Simulation summary

crystal & case & theory & remark & result \\
\hline
amorphous SiO2 with 4.1 OH per nm² & reaction [C2H3O2]* + Ta(NMe2)5 → NMe2* + [C2H3O2]Ta(NMe2)4 (Ta(NMe2)5 = pentakis(dimethylamido)tantalum) at a full inhibitor layer of acetic acid (bound by AcOH + OH* → C2H3O2* + H2O; 3.4 per nm²), less one molecule per cell,, 1.45 nm² cell & HSE06-D3(BJ)//r²SCAN+rVV10 & not checked against measurements; an unconfirmed saddle; one patch of a glass that a learned potential made; the slab has a lower form & ΔE‡ relative to the separated reactants 0.75 eV; energy barrier with respect to the adsorbed state 1.64 eV \\
amorphous phase of In-Ga-Zn-O with 2:1:1 cation stoichiometry & O atom (neighbours Ga at 1.84 Å (which has 4 O), Zn at 2.19 Å (4 O), In at 2.26 Å (5 O), In at 2.35 Å (5 O); 2.91 Å from the defect) at an O vacancy (charge 0; the missing O was bonded to 2 In, 1 Ga and 1 Zn; nearest metals Ga at 1.7 Å, In at 2.0 Å, In at 2.2 Å, Zn at 2.2 Å and Zn at 3.1 Å) & r²SCAN with half a core hole & such values missed their lab check; a learned potential made the glass; it may ionize in a larger cell & O K-edge XAS onset shift vs. the same atom in the defect-free structure -0.30 eV; shift of the intensity-weighted mean energy of the O K-edge absorption vs. the same atom with the defect absent 0.01 eV \\
the gas-phase dissociative ionization e⁻ + B(SiMe3)Cl2 → B(SiMe3)Cl + Cl⁺ + 2 e⁻ & - & ωB97M-V//ωB97X-D3(BJ) & not checked against measurements & thermochemical threshold at 0 K 18.16 eV \\
amorphous phase of In-Ga-Zn-O with 3:2:1 cation stoichiometry & In atom (bonded to 5 O; to 6 O without the defect; 2.23 Å from the defect) at an O vacancy (charge +2; the missing O was bonded to 2 In and 2 Ga; nearest metals In at 2.2 Å, Ga at 2.2 Å, Ga at 2.3 Å, In at 2.4 Å and In at 3.0 Å) & r2SCAN & not checked against measurements; a learned potential made the glass; includes a lasting rearrangement of the glass; without the cell's charged background, about 0.2 eV higher per unit of positive charge; with the core hole its sign may differ & initial-state In 1s binding energy relative to the average for indium in the defect-free film 0.34 eV; initial-state In 1s core-level binding energy shift relative to the same atom in the defect-free structure 0.47 eV \\
lone iridium adatom at an A step on Ir(111) whose edge has indium in every second site & - & RPBE & the same calculation in r2SCAN+rVV10 missed its lab check on barriers; the adatom is metastable, as it's lower once it enters or rearranges the surface; the added element's arrangement is assumed & terrace hopping barrier, upper terrace 0.442 eV; energy barrier for hops parallel to the step, at its lower edge 1.138 eV; step-descent barrier by hopping, from the upper step edge 0.928 eV; ES barrier for descent by hopping, E$_{saddle}$(step) − E$_{saddle}$(terrace) 0.360 eV; step-descent barrier by exchange, from the upper step edge 0.136 eV; Ehrlich–Schwoebel barrier for exchange (step-descent saddle energy minus terrace saddle energy) -0.432 eV \\
CCHCHCHCH ring adsorbed on Al/Sc-terminated Al$_3$Sc(111) & - & r²SCAN+rVV10//rev-vdW-DF2 & the same calculation in rev-vdW-DF2 missed its lab check & energy of formation from CH$_4$(g) and H$_2$(g) 5.65 eV \\
thermal ALD of WSi2 on Si-terminated tetragonal WSi2(112) from W(C6H6)2, then SiH3Cl & doses: 10 Pa for 2 s then 100 Pa for 10 s, with 5 s purges & a mean-field microkinetic model on RPBE//rev-vdW-DF2 (worse than guessing on published processes) & this model missed its lab check; the model has no sink for the precursor's carbon, so any that stays limits growth; some by-products' volatility is assumed; saturation is unsure, as dense layers rebuild the surface; no growth of WSi2; that may be false, as this functional puts deposition too far uphill; not yet steady & net Si loading per cycle at T = 300 °C 0.0084 atoms/nm²; net W loading per cycle at T = 300 °C 0.00 atoms/nm² \\
gas-phase ion-pair formation e⁻ + Ru(EtCp)Me(CO)2 → RuMe(CO)2⁺ + EtCp⁻ + e⁻ & - & ωB97M-V//ωB97X-D3(BJ) & not checked against measurements & thermochemical threshold at 0 K 9.68 eV \\